Calculated properties

## TaCo (space group P63/mmc), (10-10) surface, 8.6 Å film
PET-OMat-S (machine-learned potential) results
surface energy: 2.6 J/m2

## tetragonal Ni₄HfMg₃ (space group P4/mmm, #123), (110) surface, 4.3 Å thick film
HISS results
computed bandgap energy: 0.0 eV